Q: What does PBEsol give for plutonium germanide (PuGe) [Pnma, no. 62] (biaxially strained by +0.5% in the (100) plane)?
A: The distance from Pu to its farthest first-shell neighbor is 3.395 Å and the out-of-plane strain normal to (100) is -0.503 %.